Simulation summary

(100) RhCaGeSi2 surface (I4mm, tetragonal), film 8.3 angstroms in thickness / PET-OMAD-S (machine-learned potential) / surface energy 1.02 J/m2
(001) perovskite yttrium chromite surface, film 7.8 angstroms in thickness / PBEsol+U (remark: not the ground state; doubtful: it includes the strain energy of another functional's geometry) / surface energy 1.85 J/m2
(010) Sc5MgSe6 surface (C2/m, monoclinic), film 5.7 angstroms in thickness / GAM (remark: doubtful: it includes the strain energy of another functional's geometry) / surface energy 0.69 J/m2
(100) PdCo6 surface (I4/mmm, tetragonal), film 6.3 angstroms in thickness / r2SCAN / surface energy 2.42 J/m2
(11-20) molybdenum sesquioxide surface (R-3c, rhombohedral), film 9.3 angstroms in thickness / PET-OMAD-S (machine-learned potential) / surface energy 1.74 J/m2
(001) BiCa2Na3O6 surface (Fddd, orthorhombic), film 10.0 angstroms in thickness / LDA (remark: doubtful: it includes the strain energy of another functional's geometry) / surface energy 1.16 J/m2
K2SCl6 (C2/m), (001) surface, 11.1 Å film / PET-OMAD-S (machine-learned potential) / surface energy 0.07 J/m2
Sc4FeAl3 (P4/mmm), (110) surface, 11.3 Å film / SevenNet-0 (machine-learned potential) / surface energy 1.24 J/m2
(110) AgIr2Mg3 surface (P4/mmm, tetragonal), film 11.2 angstroms in thickness / PET-OMat-S (machine-learned potential) / surface energy 1.32 J/m2
BaTiNiAs2 (I-4m2), (100) surface, 10.0 Å film / r2SCAN+rVV10 (remark: doubtful: it includes the strain energy of another functional's geometry) / surface energy 1.36 J/m2
(001) SnGaMn surface (I4/mmm, tetragonal), film 6.1 angstroms in thickness / PET-OMat-S (machine-learned potential) / surface energy 0.56 J/m2
(11-20) Ga3InN2Sb2 surface (R3m, rhombohedral), film 5.7 angstroms in thickness / HSE06 (remark: doubtful: it includes the strain energy of another functional's geometry) / surface energy 0.20 J/m2
(11-20) CdPb4S3Se2 surface (R3m, rhombohedral), film 4.2 angstroms in thickness / r2SCAN+rVV10+SOC (remark: doubtful: it includes the strain energy of another functional's geometry) / surface energy 0.30 J/m2
(110) ZrHfCSi surface (P4/mmm, tetragonal), film 5.0 angstroms in thickness / SevenNet-0 (machine-learned potential) / surface energy 0.76 J/m2
(10-11) Ga2Fe3 surface (R-3m, rhombohedral), film 4.2 angstroms in thickness / PBEsol / surface energy 1.93 J/m2
(10-10) aluminium oxide surface (P63/mmc, hexagonal), film 10.5 angstroms in thickness / r2SCAN+D3(BJ) / surface energy 1.94 J/m2; vs expt.: Al2O3 (phase not stated): mean surface energy 0.905 J/m² (face)
(10-11) Sn3Pt2 surface (R-3c, rhombohedral), film 5.6 angstroms in thickness / r2SCAN / surface energy 0.75 J/m2
(100) Bi2SnBa2 surface (P4/mbm, tetragonal), film 12.6 angstroms in thickness / r2SCAN (remark: doubtful: the reference from which the result counts may be unsound) / surface energy 0.37 J/m2
(100) Pt3Mg5 surface (I4/mcm, tetragonal), film 10.2 angstroms in thickness / r2SCAN / surface energy 1.34 J/m2
(11-20) RuMoNbC surface (P-6m2, hexagonal), film 4.5 angstroms in thickness / vdW-DF3-opt1 (remark: doubtful: it includes the strain energy of another functional's geometry) / surface energy 2.93 J/m2
(001) Al2NiSc surface (Cmcm, orthorhombic), film 10.0 angstroms in thickness / r2SCAN+rVV10 / surface energy 2.26 J/m2
FeSi2 (P4/mmm), (001) surface, 20.4 Å film / r2SCAN+rVV10 / surface energy 2.53 J/m2
(010) AlRu3NbTi surface (Amm2, orthorhombic), film 8.6 angstroms in thickness / PET-MAD-S 1.6 (machine-learned potential) / surface energy 2.63 J/m2
(110) TlKSe3 surface (Cmc21, orthorhombic), film 12.0 angstroms in thickness / r2SCAN / surface energy 0.20 J/m2
(11-20) GaCu2NiSc4 surface (R-3m, rhombohedral), film 6.8 angstroms in thickness / HSE06 (remark: doubtful: it includes the strain energy of another functional's geometry) / surface energy 1.38 J/m2
(010) AlCoLa surface (P21/c, monoclinic), film 8.8 angstroms in thickness / PBEsol / surface energy 1.17 J/m2
Pt2Pd (I4/mmm), (110) surface, 5.9 Å film / LDA (remark: doubtful: it includes the strain energy of another functional's geometry) / surface energy 2.36 J/m2
(100) Nb2ZrC2 surface (Immm, orthorhombic), film 6.4 angstroms in thickness / PET-OMAD-S (machine-learned potential) / surface energy 3.26 J/m2
CaIrO3 (Pnma), (001) surface, 7.9 Å film / r2SCAN / surface energy 1.66 J/m2
(010) MnCuSrTe3 surface (P21/m, monoclinic), film 8.3 angstroms in thickness / r2SCAN / surface energy 0.37 J/m2
(101) AuIrSr4 surface (P4/mmm, tetragonal), film 16.9 angstroms in thickness / PBEsol / surface energy 0.47 J/m2
(001) Ga2Sr2Ge surface (C2/m, monoclinic), film 10.5 angstroms in thickness / r2SCAN / surface energy 0.69 J/m2